Simulation summary

compound  space group  system  theory  remark  formation enthalpy [eV/atom]  observed
TiSiC<sub>2</sub>  R3m  -  RPA@r2SCAN  -  -0.10  -
Be2CdTe3  I4/mmm  -  r²SCAN  -  0.04  -
SnGePb<sub>4</sub>  Cm  -  r²SCAN  -  0.17  -
Ni<sub>3</sub>PtO<sub>6</sub>  R3  -  MS1  not the ground state; doubtful: it includes the strain energy of another functional's geometry  -0.94  -
Nb2SiSe2  R-3m  -  vdW-DF2  doubtful: it includes the strain energy of another functional's geometry  -0.47  -
FeNb2Ga2  P4/mbm  -  rSCAN  doubtful: it includes the strain energy of another functional's geometry  -0.23  -
Pb<sub>5</sub>MgSe<sub>2</sub>Te<sub>4</sub>  P3m1  -  rev-vdW-DF2  doubtful: it includes the strain energy of another functional's geometry  -0.37  -
PtSiCSn  Pmm2  -  LDA  doubtful: it includes the strain energy of another functional's geometry  0.19  -
ScHfYTi5  Amm2  -  r²SCAN  -  0.12  -
Ti6C5O  C2/m  -  r²SCAN  -  -1.40  -
GaCrVC  P3m1  P3m1 order with 33% unlike pairs  MACE-MPA-0 (machine-learned potential)  -  -0.36  -
Ga<sub>2</sub>AgSc<sub>2</sub>  P4/mbm  -  BEEF-vdW  -  -0.48  -
Fe<sub>2</sub>NbV<sub>3</sub>  P4/mmm  -  r2SCAN+rVV10  doubtful  0.00  -
CrCaO<sub>3</sub>  Pm-3m  -  optB88-vdW  not the ground state  -2.69  -
NaHSe  P2<sub>1</sub>/m  -  r²SCAN  -  -0.71  NaHSe (phase not stated): formation enthalpy -27.8 kcal/mol (298 K)
Sr3AlO4F  I4/mcm  -  SevenNet-l3i5 (machine-learned potential)  -  -3.07  -